Formula  Space group  Case  Method  Result
Y2ZnSn  No. 11  (100) surface plane, 11.2 Å thick film  SOGGA  density of states within about 0.2 eV of the Fermi energy 1.147 states/eV per atom
HfZrAsP  No. 160  (11-20) surface plane, 7.3 Å thick film  r2SCAN+rVV10  density of states within about 0.2 eV of the Fermi energy 0.398 states/eV per atom
YbNi2P2  No. 139  (100) surface plane, 9.6 Å thick film  PBEsol  density of states within about 0.2 eV of the Fermi energy 1.246 states/eV per atom
Y4AgZn  No. 123  -  r2SCAN  density of states within about 0.2 eV of the Fermi energy 1.293 states/eV per atom
In3AsS2  No. 71  (100) surface plane, 7.9 Å thick film  r2SCAN+SOC  density of states within about 0.2 eV of the Fermi energy 0.161 states/eV per atom
HfCoSi3  No. 65  (100) surface plane, 7.6 Å thick film  HISS  density of states within about 0.2 eV of the Fermi energy 0.398 states/eV per atom
NbRu3Ge2  No. 123  (110) surface plane, 4.2 Å thick film  r2SCAN+D3(BJ)+SOC  density of states within about 0.2 eV of the Fermi energy 0.938 states/eV per atom
SnAsSe3  No. 186  nanosheet, 2-layer-thick film  r2SCAN+D3(BJ)  density of states within about 0.2 eV of the Fermi energy 0.509 states/eV per atom
Ta5Mo  C2/m  (100) surface, 14.7 Å film  HSE06  density of states within about 0.2 eV of the Fermi energy 0.645 states/eV per atom
Ag4Sn  No. 87  -  vdW-DF3-opt2  density of states within about 0.2 eV of the Fermi energy 0.277 states/eV per atom
Ba3Au  No. 166  (11-20) surface plane, 9.2 Å thick film  MVS  density of states within about 0.2 eV of the Fermi energy 1.414 states/eV per atom
GdCuCd  No. 189  (10-10) surface plane, 6.4 Å thick film  PBEsol  density of states within about 0.2 eV of the Fermi energy 1.879 states/eV per atom; spin polarization P close to the Fermi level -43.81 %; largest atomic spin magnetic moment 7.065 Bohr magnetons
Ti2MoSb  P4/mmm  -  WC  density of states within about 0.2 eV of the Fermi energy 0.833 states/eV per atom; average v_F 3.011 10⁵ m/s
La2Pd2Ge  -  (100) surface slab, approximately 11 Å thick, indexed in the unit cell of the ordered structure  rev-vdW-DF2  density of states within about 0.2 eV of the Fermi energy 0.529 states/eV per atom
SrNiCuSi  No. 160  (11-20) surface plane, 4.0 Å thick film  HSE06  density of states within about 0.2 eV of the Fermi energy 0.874 states/eV per atom
Pt2Ag  No. 164  (11-20) surface plane, 12.4 Å thick film  HSE06  density of states within about 0.2 eV of the Fermi energy 0.706 states/eV per atom